Computed values

potassium tin hafnium selenide K2SnHfSe4 in Cmmm, no. 65, P2/m ordering, 62% unlike pairs
functional: r2SCAN
energy relative to the P2/m order with 46% unlike pairs: 268.4 meV/atom

Ca5MgTe5S in Cm, no. 8, biaxial ε∥ = -1.5%, (100) plane
functional: PBEsol
remark: doubtful
mean electron effective mass: 0.36 electron masses